O2 on strained Os(0001) (ε = -4%) with 1/2 ML O* by r²SCAN (VASP) → O2 dissociation barrier 0.26 eV, O2 dissociative adsorption energy -2.66 eV, work function before O2 arrives 5.86 eV
oxygen on a monolayer of Ti on Re(0001) by PET-MAD (a learned potential) → O adsorption energy at 1/4 ML -6.39 eV, O adsorption energy from 1/4 to 1/2 ML -6.47 eV, O adsorption energy from 1/2 to 1 ML -5.81 eV, upright O vibration at 1/4 ML 523 cm⁻¹